compound & space group & functional & lattice parameter a [Å] & lattice parameter c [Å] \\
\hline
ScCrS$_{3}$ & R-3 & DFT-HSE06 & 6.248 & 16.89 \\